Simulation summary

formula & space group & case & theory & remark & relaxation volume (charge 0) [Å³] \\
\hline
zinc-blende GaAs & F-43m & interstitial Si, in the lowest form on its migration path & DFT-HSE06 & a rival form or path lies close; the same calculation in r2SCAN missed its lab check & 26.5 \\